Calculated properties

LaCoRhAs2 (P4/nmm) / r2SCAN meta-GGA / electron occupation of the 4d subshell per rhodium atom 8.3 / E$_F$-referenced center of mass of the occupied Rh 4d partial DOS -2.97 eV / electron occupation of the 4s subshell per arsenic atom 1.5 / E$_F$-referenced center of mass of the occupied As 4s partial DOS -11.75 eV / electron occupation of the 4p subshell per arsenic atom 3.5 / E$_F$-referenced center of mass of the occupied As 4p partial DOS -4.11 eV
PtGaSn (No. 216) / r2SCAN meta-GGA / electron occupation of the 5d subshell per platinum atom 9.0 / E$_F$-referenced center of mass of the occupied Pt 5d partial DOS -3.99 eV / electron occupation of the 4s subshell per gallium atom 1.2 / E$_F$-referenced center of mass of the occupied Ga 4s partial DOS -6.44 eV / electron occupation of the 4p subshell per gallium atom 2.0 / E$_F$-referenced center of mass of the occupied Ga 4p partial DOS -4.03 eV
YbZnSn (No. 186) / r2SCAN meta-GGA / electron occupation of the 5d subshell per ytterbium atom 2.1 / E$_F$-referenced center of mass of the occupied Yb 5d partial DOS -3.72 eV / electron occupation of the 4f subshell per ytterbium atom 13.8 / E$_F$-referenced center of mass of the occupied Yb 4f partial DOS -0.31 eV / electron occupation of the 3d subshell per zinc atom 9.9 / E$_F$-referenced center of mass of the occupied Zn 3d partial DOS -7.91 eV
CaRuIn$_5$ (No. 123) / r2SCAN meta-GGA / electron occupation of the 4d subshell per ruthenium atom 7.6 / E$_F$-referenced center of mass of the occupied Ru 4d partial DOS -1.74 eV / electron occupation of the 5s subshell per indium atom 1.2 / E$_F$-referenced center of mass of the occupied In 5s partial DOS -5.49 eV / electron occupation of the 5p subshell per indium atom 2.1 / E$_F$-referenced center of mass of the occupied In 5p partial DOS -2.94 eV